First-principles data

compound  symmetry  method  mean imaginary dielectric constant ε₂ due to interband transitions at wavelengths of 800 to 2500 nm
FeCo2AuN  P4/mmm  r2SCAN meta-GGA  29
ZrRhIrCu  Pmmm  r2SCAN meta-GGA  24